{"formula": "intermetallic FePtAu4", "sg": "C2/m", "xc": "r2SCAN", "remark": "doubtful: the cell and its end members may not have kept one structure", "E_mix (ref. FePt5 and FeAu5, both C2/m) [meV atom⁻¹]": 25.01}